Computed values

β-Si3N4(0001) slab with surface densities of 6.0 nm⁻² for Cl and 6.0 nm⁻² for NH, (dimethylamino)trimethylsilane adsorbed, supercell area of 1.50 nm² | transition-state theory on ωB97M-V//r²SCAN+rVV10 (remark: not checked against measurements) | log10 of the molecular desorption rate constant in s⁻¹ at 150 °C 12.1 | log10 of the molecular desorption rate constant in s⁻¹ at 250 °C 12.9
Ru (0001), bare, (cyclopentadienyl)tris(dimethylamido)hafnium adsorbed on a full inhibitor layer of methanesulfonic acid (bound by MeSO3H → CH3SO3* + ½ H2; 5.7 per nm²), less one molecule per cell,, supercell area of 1.57 nm² | transition-state theory on optB88-vdW//r²SCAN+rVV10 (remark: not checked against measurements; with estimated vibrations) | log10 of the molecular desorption rate constant in s⁻¹ at 150 °C 10.1 | log10 of the molecular desorption rate constant in s⁻¹ at 250 °C 11.8 | log10 of the molecular desorption rate constant in s⁻¹ at 350 °C 13.0
W (110), bare, tetrakis(ethylmethylamido)hafnium adsorbed on a full inhibitor layer of ethanol (bound by EtOH → C2H5O* + ½ H2; 6.7 per nm²), supercell area of 1.48 nm² | transition-state theory on r²SCAN+rVV10 (remark: not checked against measurements; with estimated vibrations) | log10 of the molecular desorption rate constant in s⁻¹ at 150 °C 12.1
amorphous HfO2 with 6.7 OH per nm², tetrakis(dimethylamido)hafnium adsorbed on a full inhibitor layer of aniline (bound by aniline + OH* → C6H6N* + H2O; 4.2 per nm²), 1.19 nm² cell | transition-state theory on HSE06-D3(BJ)//r²SCAN+rVV10 (remark: not checked against measurements; one patch of a glass that a learned potential made; with estimated vibrations) | log10 of the molecular desorption rate constant in s⁻¹ at 150 °C 10.9 | log10 of the molecular desorption rate constant in s⁻¹ at 250 °C 12.5
a-SiO2 (4.1 OH/nm²), methoxo(methyl)bis(methylcyclopentadienyl)hafnium adsorbed on a full inhibitor layer of trimethoxy(propyl)silane (bound by Si(nPr)(OMe)3 + H* → SiC5H13O2* + CH4O; 2.8 per nm²), supercell area of 1.45 nm² | transition-state theory on HSE06-D3(BJ)//r²SCAN+rVV10 (remark: not checked against measurements; one patch of a glass that a learned potential made; the slab has a lower form; with estimated vibrations) | log10 of the molecular desorption rate constant in s⁻¹ at 150 °C 11.2 | log10 of the molecular desorption rate constant in s⁻¹ at 250 °C 12.6
dimerized Si(100)-(2×1) surface saturated with one H atom per dimer atom, trichloro(cyclopentadienyl)hafnium adsorbed, supercell area of 1.18 nm² | transition-state theory on optB88-vdW//r²SCAN+rVV10 (remark: not checked against measurements) | log10 of the molecular desorption rate constant in s⁻¹ at 150 °C 11.3 | log10 of the molecular desorption rate constant in s⁻¹ at 250 °C 12.5
a-Al2O3 (7.2 OH/nm²), H2 adsorbed on a full inhibitor layer of pivalic acid (bound by tBuCOOH + OH* → C5H9O2* + H2O; 3.6 per nm²), supercell area of 1.11 nm² | transition-state theory on rev-vdW-DF2//r²SCAN+rVV10 (remark: r2SCAN+rVV10 missed its lab check on layers' densities and losses; one patch of a glass that a learned potential made; the slab has a lower form) | log10 of the molecular desorption rate constant in s⁻¹ at 150 °C 12.4 | log10 of the molecular desorption rate constant in s⁻¹ at 250 °C 12.3 | log10 of the molecular desorption rate constant in s⁻¹ at 350 °C 12.3 | log10 of the molecular desorption rate constant in s⁻¹ at 450 °C 12.2
Cu2O(100) with 5.6 bridging OH per nm² (a model of copper's native oxide), tricarbonyl(trimethylenemethane)ruthenium adsorbed on a full inhibitor layer of acetylacetone (enol) (bound by Hacac + OH* → C5H7O2* + H2O; 2.8 per nm²), less one molecule per cell,, 1.43 nm² cell | transition-state theory on rev-vdW-DF2//r²SCAN+rVV10 (remark: not checked against measurements; with estimated vibrations) | log10 of the molecular desorption rate constant in s⁻¹ at 150 °C 12.7